First-principles data

At the r2SCAN meta-GGA level, tetragonal La$_4$RhAg$_3$ (space group P4/mmm) shows a Bader volume averaged over La sites of 23.8 Å^3, a Bader volume averaged over Rh sites of 27.1 Å^3 and a Bader volume averaged over Ag sites of 29.6 Å^3.
According to r2SCAN+U, orthorhombic NaPbFeO$_4$ (space group Pmc2$_1$) has a Bader volume averaged over Na sites of 8.2 Å^3, a Bader volume averaged over Pb sites of 13.6 Å^3, a Bader volume averaged over Fe sites of 8.0 Å^3 and a Bader volume averaged over O sites of 13.6 Å^3.
At the r2SCAN+U level, monoclinic CeAc(BO$_3$)$_2$ (space group C2/c) shows a Bader volume averaged over Ce sites of 17.5 Å^3, a Bader volume averaged over Ac sites of 21.5 Å^3, a Bader volume averaged over B sites of 1.6 Å^3 and a Bader volume averaged over O sites of 15.3 Å^3.
According to r2SCAN+rVV10, YInTe2 (space group P2/m) has a Bader volume averaged over Y sites of 16.5 Å^3, a Bader volume averaged over In sites of 30.8 Å^3 and a Bader volume averaged over Te sites of 44.9 Å^3.
At the r2SCAN+rVV10 level, rhombohedral Rb$_3$NaCe$_3$Se$_8$ (space group R-3m) shows a Bader volume averaged over Rb sites of 29.7 Å^3, a Bader volume averaged over Na sites of 9.6 Å^3, a Bader volume averaged over Ce sites of 19.8 Å^3 and a Bader volume averaged over Se sites of 40.5 Å^3.
According to r2SCAN meta-GGA, Y2Mg (space group P4/mmm) has a Bader volume averaged over Y sites of 27.9 Å^3 and a Bader volume averaged over Mg sites of 31.8 Å^3.
At the r2SCAN meta-GGA level, monoclinic YTa$_6$C$_3$S$_6$ (space group C2/m) shows a Bader volume averaged over Y sites of 15.0 Å^3, a Bader volume averaged over Ta sites of 11.7 Å^3, a Bader volume averaged over C sites of 11.8 Å^3 and a Bader volume averaged over S sites of 24.6 Å^3.
At the r2SCAN meta-GGA level, Sc11Zn4In9 (space group Cmmm) shows a Bader volume averaged over Sc sites of 13.2 Å^3, a Bader volume averaged over Zn sites of 22.3 Å^3 and a Bader volume averaged over In sites of 29.9 Å^3.
According to r2SCAN meta-GGA, tetragonal Ta$_3$Pt$_5$ (space group P4/mmm) has a Bader volume averaged over Ta sites of 12.4 Å^3 and a Bader volume averaged over Pt sites of 18.8 Å^3.
According to r2SCAN meta-GGA, orthorhombic Ti$_4$Ta$_2$Ge$_5$ (space group Ibam) has a Bader volume averaged over Ti sites of 11.3 Å^3, a Bader volume averaged over Ta sites of 15.4 Å^3 and a Bader volume averaged over Ge sites of 20.5 Å^3.
According to r2SCAN+U, tetragonal Ra$_2$YUO$_6$ (space group I4/m) has a Bader volume averaged over Ra sites of 26.9 Å^3, a Bader volume averaged over Y sites of 12.2 Å^3, a Bader volume averaged over U sites of 14.9 Å^3 and a Bader volume averaged over O sites of 15.0 Å^3.
At the r2SCAN+rVV10 level, TlGe3Br7 (space group C2/m) shows a Bader volume averaged over Tl sites of 32.5 Å^3, a Bader volume averaged over Ge sites of 18.2 Å^3 and a Bader volume averaged over Br sites of 32.4 Å^3.
At the r2SCAN meta-GGA level, orthorhombic Pd$_2$InSn (space group Pmmn) shows a Bader volume averaged over Pd sites of 20.3 Å^3, a Bader volume averaged over In sites of 19.8 Å^3 and a Bader volume averaged over Sn sites of 20.3 Å^3.
According to r2SCAN meta-GGA, tetragonal CaY$_2$Al$_2$ (space group P4/mbm) has a Bader volume averaged over Ca sites of 18.0 Å^3, a Bader volume averaged over Y sites of 21.0 Å^3 and a Bader volume averaged over Al sites of 37.8 Å^3.
At the r2SCAN meta-GGA level, rhombohedral Ni$_6$Au$_2$NS (space group R-3m) shows a Bader volume averaged over Ni sites of 10.3 Å^3, a Bader volume averaged over Au sites of 19.9 Å^3, a Bader volume averaged over N sites of 7.6 Å^3 and a Bader volume averaged over S sites of 12.9 Å^3.
According to r2SCAN meta-GGA, tetragonal TaNb$_2$W (space group P4/mmm) has a Bader volume averaged over Ta sites of 18.5 Å^3, a Bader volume averaged over Nb sites of 15.7 Å^3 and a Bader volume averaged over W sites of 19.8 Å^3.